Σ65 (810)[001] symmetric tilt grain boundary in diamond-cubic Si; DFT-PBEsol (remark: from thin grains and few k-points, so it can be tenths of an eV off); highest filled level measured from the bulk valence band maximum: -0.03 eV; lowest unoccupied level minus the bulk CBM: 0.04 eV